Calculated properties

## Ca3N4 [C2/m, No. 12]
r²SCAN results
plasma energy ħω_p: 0.78 eV
Fermi-surface rms average of vF: 1.30 ×10⁵ m/s
interconnect figure of merit ρλ: 127 ×10⁻¹⁶ Ω m²
smallest principal plasma frequency: 0.46 eV
largest principal value of ωp: 0.98 eV
ρλ product along the best axis: 97.1 ×10⁻¹⁶ Ω m²

## Y4NiSn8 [Pmm2]
r²SCAN results
reflectance (λ = 450 nm): 51 %
reflectance (λ = 550 nm): 53 %
reflectance (λ = 633 nm): 55 %
reflectance (λ = 650 nm): 55 %

## Na2AgCrCl6 [P21/c, No. 14]
r2SCAN+U results
shortest Cr–Cl bond length: 2.37 Å
shortest Ag–Cl bond length: 2.70 Å
shortest Na–Cl bond length: 2.80 Å

## Ca2Ag4ZnGa3 [P-4m2]
r²SCAN results
unscreened Drude plasma energy: 6.16 eV
minimum unscreened ħω_p over polarizations: 5.60 eV
lowest plasmon energy: 10.95 eV
LSPR quality factor −ε′/ε″ (λ = 633 nm): 2.0
absorptance averaged over the solar spectrum in the opaque limit: 21 %
T_lum (film thickness 10 nm): 40 %

## Ca8AuZn2 [Cm, No. 8]
r²SCAN results
volume per atom: 33.9 Å^3/atom

## CeIr2Si2 [I4/mmm, No. 139]
r²SCAN results
color coordinate L*: 76
CIELAB red-green coordinate a*: -1
b*: 5
colour coordinate C* (CIELAB): 5

## LiFeSi2O6 pyroxene [C2/c, No. 15]
r2SCAN+U shifted to the HSE06 gap results
refractive index (589 nm, 35° from c): 1.77
refractive index nb at 589 nm: 1.79
index of refraction at 589 nm along a principal axis tilted 15° from a: 1.80

## Ag2MnSbS4 [Pmn21]
r²SCAN results
DOS(EF): 0.069 per eV per atom